{"formula": "trigonal Ni2AuSn2", "sg": "No. 156", "case": "(11-20) slab, 4.3-Å-thick slab", "xc": "LDA", "electron work function [eV]": 4.60}
{"formula": "rhombohedral AuCuSn2", "sg": "No. 148", "xc": "PET-MAD-S 1.6 (machine-learned potential)", "incompressibility [GPa]": 82}